First-principles data

Q: What does r2SCAN ΔSCF on r2SCAN+rVV10 geometries give for an Al atom (bonded to H and 2 C, and to O of the surface) of intact adsorbed AlHMe2 on hydroxylated α-Al2O3(0001), with 15.3 bridging OH per nm² (coverage 0.73 per nm²) (remark: its lab check passed, but had no case like this; its calibration, in a metal, may not carry over)?
A: The Al 2p3/2 XPS peak position on a binding-energy scale zeroed at the adsorbate-free surface's vacuum level and calibrated with one measured line is 77.09 eV.